With PBEsol, we obtain for neutral interstitial H in hexagonal close-packed aluminium (periodic cell with 48 atoms) a maximum host-atom displacement Δr_max of 0.054 Å.
With PBE, we obtain for the (110) full-Heusler SnCo2Ti surface (t_film = 8.6 Å) an average distance from each atom to its closest neighbor of 2.482 Å, a slab thickness between the outermost nuclei of 6.986 Å and a shortest interatomic contact of 2.395 Å.
Calculations on MoRu in Pm-3m with PBE yield a DOS near E_F (about ±0.2 eV) of 1.943 states/eV per atom, an average v_F of 3.363 10⁵ m/s, a near-E_F spin polarization of 18.38 % and a largest local spin magnetic moment μ_spin of 0.348 Bohr magnetons.
With PET-OMat-S (machine-learned potential), we obtain for Sn2HgCdPbS5 in I4mm a formation energy of -0.37 eV per atom.
Calculations on the (110) surface of B2 NiMn in Pm-3m (8.3 Å film) with PBE yield a DOS near E_F (about ±0.2 eV) of 0.603 states/eV per atom, a near-E_F spin polarization of -33.62 % and a largest local spin magnetic moment μ_spin of 3.609 Bohr magnetons.
Calculations on the (11-20) ZnMnSe2 surface in P3m1 (t_film = 6.1 Å) with LDA yield an IP of 5.04 eV.
With LDA, we obtain for the (100) surface of Mn2Au5 in C2/m (9.0 Å film) a DOS near E_F (about ±0.2 eV) of 0.473 states/eV per atom, a near-E_F spin polarization of -34.61 % and a largest local spin magnetic moment μ_spin of 4.132 Bohr magnetons.
Calculations on Sr substituting for La in LaRu2P2 in I4/mmm (1 in 5) with PBE yield a DOS near E_F (about ±0.4 eV) of 0.488 states/eV per atom.
With PBE, we obtain for the (100) surface of LaCo2GeSi in I4mm (8.0 Å film) a work function φ of 4.03 eV.
Calculations on a nanosheet of boron monophosphide in P63/mmc (layer count 2) with LDA yield an IP of 5.37 eV.
With r2SCAN, we obtain for a neutral Si vacancy defect in cubic strontium disilicide (24-atom host supercell, Sr-rich regime) an E_f of 0.47 eV.
Calculations on the (0001) surface of ScCd3 in P63/mmc (12.0 Å film) with WC yield a DOS near E_F (about ±0.2 eV) of 0.574 states/eV per atom.